V at the (11-22)[1-100] symmetric tilt grain boundary in hcp Ru, one solute atom per 0.95 nm² by DFT-PBEsol (remark: the same calculation in r2SCAN missed its lab check) -> ΔE<sub>seg</sub> for the most stable segregation site, bulk Ru substitutional reference (negative = attractive) -0.11 eV